Calculated properties

When atomic nitrogen adsorbed on the clean (111) facet of Rh (adsorbate density 1.01 nm^-2) is calculated with r2SCAN+rVV10 (remark: this method missed its lab check), the adsorption energy (negative if bound) is -5.35 eV and the adsorption energy (against half a free N2 molecule) is -0.55 eV.
When NbCl₅ on an amorphous Al₂O₃ film surface with [OH] = 7.2 nm⁻² (molecular adsorption, coverage 0.90 nm⁻²) is calculated with rev-vdW-DF2//r2SCAN+rVV10 (remark: not checked against measurements; one small patch, and a learned potential made the glass; the surface is metastable, as it has a lower form), the adsorption energy (negative if bound) is -1.73 eV.